| compound | symmetry | system | theory | remark | result |
|---|---|---|---|---|---|
| Ag1 Br6 Na2 Y1 | R3 | - | HSE06 | - | G_VRH 4.90 GPa; Young's modulus (Voigt–Reuss–Hill average) 12.93 GPa; elastic constant C11 24.02 GPa; elastic constant C12 11.20 GPa; elastic constant C13 6.21 GPa; elastic constant C33 15.59 GPa |
| B2 F10 Li3 Na1 | C2/m | - | PBEsol | - | G_VRH 18.09 GPa; Young's modulus (Voigt–Reuss–Hill average) 45.21 GPa; largest normal-mode wavenumber at the simulation cell's Brillouin-zone center 1075 1/cm; Poisson's ratio (Hill) 0.249; longitudinal wave velocity of the polycrystalline aggregate 4.737 km/s; polycrystalline shear wave velocity 2.737 km/s |
| Cd2 Mg1 Te6 Zn3 | Cm | - | MACE-MPA-0+D3(BJ) (machine-learned potential) | - | G_VRH 14.80 GPa; Young's modulus (Voigt–Reuss–Hill average) 40.06 GPa; Poisson's ratio (Hill) 0.353; longitudinal wave velocity of the polycrystalline aggregate 3.501 km/s; polycrystalline shear wave velocity 1.668 km/s; Debye temperature from elastic wave velocities 176.9 K |
| CaB2Se4 | Cccm | - | SevenNet-0 (machine-learned potential) | - | G_VRH 17.02 GPa; Young's modulus (Voigt–Reuss–Hill average) 43.80 GPa; Poisson's ratio (Hill) 0.287; longitudinal wave velocity of the polycrystalline aggregate 3.685 km/s; polycrystalline shear wave velocity 2.015 km/s; Debye temperature from elastic wave velocities 241.1 K |
| PdCu2Ga | P4/mmm | - | MACE-MPA-0 (machine-learned potential) | - | G_VRH 49.02 GPa; Young's modulus (Voigt–Reuss–Hill average) 131.6 GPa; elastic constant C11 170.9 GPa; elastic constant C12 129.2 GPa; elastic constant C13 115.3 GPa; elastic constant C33 189.8 GPa |
| C1 Ge1 Sn2 | P-4m2 | - | PET-OMat-S (machine-learned potential) | - | G_VRH 34.20 GPa; Young's modulus (Voigt–Reuss–Hill average) 87.73 GPa; elastic constant C11 111.2 GPa; elastic constant C12 43.94 GPa; elastic constant C13 49.85 GPa; elastic constant C33 96.41 GPa |
| Cs1 F6 Ge1 Li1 | P312 | - | PBEsol | - | G_VRH 12.00 GPa; Young's modulus (Voigt–Reuss–Hill average) 31.27 GPa; elastic constant C11 42.99 GPa; elastic constant C12 18.06 GPa; elastic constant C13 16.53 GPa |
| SnSi5C6 | P3m1 | - | PET-OMat-S+D3(BJ) (machine-learned potential) | - | G_VRH 159.1 GPa; Young's modulus (Voigt–Reuss–Hill average) 375.0 GPa; elastic constant C11 415.6 GPa; elastic constant C12 96.55 GPa; elastic constant C13 57.15 GPa; elastic constant C33 499.9 GPa |
| Ca1 Y1 Zn4 | Immm | - | MACE-MPA-0 (machine-learned potential) | - | G_VRH 29.25 GPa; Young's modulus (Voigt–Reuss–Hill average) 72.86 GPa; Poisson's ratio (Hill) 0.246; longitudinal wave velocity of the polycrystalline aggregate 4.112 km/s; polycrystalline shear wave velocity 2.388 km/s; Debye temperature from elastic wave velocities 285.6 K |
| Cd1 In1 N1 Sc2 | P4/mmm | - | MACE-MPA-0 (machine-learned potential) | - | G_VRH 51.69 GPa; Young's modulus (Voigt–Reuss–Hill average) 129.2 GPa; elastic constant C11 172.6 GPa; elastic constant C12 73.31 GPa; elastic constant C13 52.24 GPa; elastic constant C33 106.4 GPa |
| Al3 As1 P2 | P63mc | - | GFN1-xTB (tight binding) | - | G_VRH 34.09 GPa; Young's modulus (Voigt–Reuss–Hill average) 87.82 GPa; elastic constant C11 119.7 GPa; elastic constant C12 51.54 GPa; elastic constant C13 35.38 GPa; elastic constant C33 137.6 GPa |
| Co4 Ge3 Si1 V4 | P-43m | - | PBEsol | - | G_VRH 99.65 GPa; Young's modulus (Voigt–Reuss–Hill average) 256.3 GPa; largest normal-mode wavenumber at the simulation cell's Brillouin-zone center 384.3 1/cm; alloy formation enthalpy from the F-43m parent compounds VCoGe and VCoSi 0.334 meV atom⁻¹; Poisson's ratio (Hill) 0.286; longitudinal wave velocity of the polycrystalline aggregate 6.827 km/s |
| As1 Ga4 P1 Sb2 | Pmm2 | - | vdW-DF3-opt2 | - | G_VRH 32.80 GPa; Young's modulus (Voigt–Reuss–Hill average) 82.48 GPa; Poisson's ratio (Hill) 0.257; estimated Vickers hardness (empirical correlation) 4.953 GPa; longitudinal wave velocity of the polycrystalline aggregate 4.416 km/s; polycrystalline shear wave velocity 2.525 km/s |
| Ag2 Ga2 Ge1 O6 | C2/m | - | B3LYP | - | G_VRH 39.49 GPa; Young's modulus (Voigt–Reuss–Hill average) 106.4 GPa; largest normal-mode wavenumber at the simulation cell's Brillouin-zone center 659.0 1/cm; Poisson's ratio (Hill) 0.347; longitudinal wave velocity of the polycrystalline aggregate 5.292 km/s; polycrystalline shear wave velocity 2.562 km/s |
| Al1 Cd2 | P-62m | - | PBEsol | - | G_VRH 4.19 GPa; Young's modulus (Voigt–Reuss–Hill average) 12.28 GPa; elastic constant C11 57.90 GPa; elastic constant C12 54.48 GPa; elastic constant C13 55.44 GPa; elastic constant C33 98.58 GPa |
| In3 Ir1 Rh1 Ti3 | P-6 | - | PBEsol | - | G_VRH 70.73 GPa; Young's modulus (Voigt–Reuss–Hill average) 182.6 GPa; elastic constant C11 245.1 GPa; elastic constant C12 115.1 GPa; elastic constant C13 87.31 GPa; elastic constant C33 240.4 GPa |
| As2 Cd1 | I4122 | at p = 4.5 GPa | PBEsol | - | G_VRH 16.74 GPa; Young's modulus (Voigt–Reuss–Hill average) 46.31 GPa; elastic constant C11 65.36 GPa; elastic constant C12 61.63 GPa; elastic constant C13 60.99 GPa |
| Nb2 Sb3 Si1 | P-4m2 | - | SevenNet-l3i5 (machine-learned potential) | - | G_VRH 35.37 GPa; Young's modulus (Voigt–Reuss–Hill average) 98.16 GPa; elastic constant C11 169.8 GPa; elastic constant C12 161.4 GPa; elastic constant C13 94.71 GPa; elastic constant C33 272.4 GPa |
| Bi1 Cl2 Sc1 Se2 | Cm | - | MACE-MPA-0+D3(BJ) (machine-learned potential) | - | G_VRH 13.43 GPa; Young's modulus (Voigt–Reuss–Hill average) 34.47 GPa; largest normal-mode wavenumber at the simulation cell's Brillouin-zone center 295.5 1/cm; alloy formation enthalpy from the P63mc parent compounds BiSeCl and ScSeCl -15.79 meV atom⁻¹; Poisson's ratio (Hill) 0.283 |
| C7 Pb1 Si6 | R3m | - | PET-OMAD-S (machine-learned potential) | - | G_VRH 137.8 GPa; Young's modulus (Voigt–Reuss–Hill average) 333.5 GPa; elastic constant C11 402.7 GPa; elastic constant C12 106.3 GPa; elastic constant C13 60.87 GPa; elastic constant C33 460.8 GPa |
| Mo2 Ni1 Pt3 | P-6m2 | - | PET-OMat-S (machine-learned potential) | - | G_VRH 64.24 GPa; Young's modulus (Voigt–Reuss–Hill average) 176.1 GPa; elastic constant C11 287.9 GPa; elastic constant C12 208.2 GPa; elastic constant C13 167.0 GPa; elastic constant C33 383.5 GPa |
| Ga1 In1 Se2 | Cc | - | SevenNet-l3i5 (machine-learned potential) | - | G_VRH 9.85 GPa; Young's modulus (Voigt–Reuss–Hill average) 25.13 GPa; largest normal-mode wavenumber at the simulation cell's Brillouin-zone center 243.3 1/cm; Poisson's ratio (Hill) 0.275; longitudinal wave velocity of the polycrystalline aggregate 2.518 km/s; polycrystalline shear wave velocity 1.403 km/s |
| Al2 Ba1 S2 Se2 | Cccm | - | PET-OMat-S+D3(BJ) (machine-learned potential) | - | G_VRH 20.05 GPa; Young's modulus (Voigt–Reuss–Hill average) 50.28 GPa; Poisson's ratio (Hill) 0.254; longitudinal wave velocity of the polycrystalline aggregate 4.081 km/s; polycrystalline shear wave velocity 2.344 km/s; Debye temperature from elastic wave velocities 258.8 K |
| NaKSeO4 | I-4 | - | PBEsol | - | G_VRH 5.49 GPa; Young's modulus (Voigt–Reuss–Hill average) 15.30 GPa; elastic constant C11 39.24 GPa; elastic constant C12 20.96 GPa; elastic constant C13 19.69 GPa |
| Ba2 Cd1 O6 Se1 | Fm-3m | - | PBEsol | - | G_VRH 62.78 GPa; Young's modulus (Voigt–Reuss–Hill average) 161.8 GPa; elastic constant C11 215.1 GPa; elastic constant C12 83.86 GPa; elastic constant C44 60.97 GPa; Poisson's ratio (Hill) 0.289 |
| CuAs3O8 | C2/m | - | SevenNet-0 (machine-learned potential) | doubtful: the cell is unstable against strain in DFT | G_VRH 16.66 GPa; Young's modulus (Voigt–Reuss–Hill average) 44.03 GPa; Poisson's ratio (Hill) 0.322; longitudinal wave velocity of the polycrystalline aggregate 3.960 km/s; polycrystalline shear wave velocity 2.031 km/s; Debye temperature from elastic wave velocities 279.3 K |
| C1 N3 Nb1 V3 | P3m1 | - | PET-OMat-S (machine-learned potential) | - | G_VRH 217.9 GPa; Young's modulus (Voigt–Reuss–Hill average) 534.1 GPa; elastic constant C11 615.3 GPa; elastic constant C12 157.8 GPa; elastic constant C13 148.0 GPa; elastic constant C33 796.2 GPa |
| delafossite YCuO2 | R-3m | - | PBEsol | doubtful: it relaxed to a cell whose proportions differ from the given one's by over 8% | G_VRH 35.09 GPa; Young's modulus (Voigt–Reuss–Hill average) 96.42 GPa; elastic constant C11 189.2 GPa; elastic constant C12 68.42 GPa; elastic constant C13 94.66 GPa; elastic constant C33 288.4 GPa |
| Ag3 Ca1 Si2 | P6/mmm | - | PET-OMat-S (machine-learned potential) | - | G_VRH 23.98 GPa; Young's modulus (Voigt–Reuss–Hill average) 64.95 GPa; elastic constant C11 107.8 GPa; elastic constant C12 59.77 GPa; elastic constant C13 45.09 GPa; elastic constant C33 157.1 GPa |
| Zr2MoRh | P4/mmm | - | SevenNet-l3i5 (machine-learned potential) | - | G_VRH 21.15 GPa; Young's modulus (Voigt–Reuss–Hill average) 60.70 GPa; elastic constant C11 193.7 GPa; elastic constant C12 140.3 GPa; elastic constant C13 136.9 GPa; elastic constant C33 186.8 GPa |
| Mo1 Ru1 Ta1 V1 | P4mm | - | PET-MAD-S 1.6 (machine-learned potential) | - | G_VRH 97.02 GPa; Young's modulus (Voigt–Reuss–Hill average) 250.1 GPa; elastic constant C11 374.4 GPa; elastic constant C12 111.9 GPa; elastic constant C13 110.4 GPa; elastic constant C33 364.2 GPa |
| Be1 Cd2 Se3 | P3m1 | - | PET-OMat-S+D3(BJ) (machine-learned potential) | - | G_VRH 18.07 GPa; Young's modulus (Voigt–Reuss–Hill average) 48.84 GPa; elastic constant C11 72.74 GPa; elastic constant C12 38.34 GPa; elastic constant C13 41.24 GPa; elastic constant C33 117.0 GPa |